According to LDA, Ir2Si [P63/mmc] has an atomic volume of 13 Å3/atom.